Formula & Space group & Theory & Formation enthalpy [eV/atom] \\
\hline
NiB4 & Pnnm & r2SCAN & 0.1 \\
NaMn4O8 & P2 & r²SCAN+U & -1.9 \\
tetragonal lanthanum oxytelluride & #139 & r²SCAN+rVV10 & -3.3 \\
monoclinic LiBaTaSe4 & #10 & r²SCANh & -1.4 \\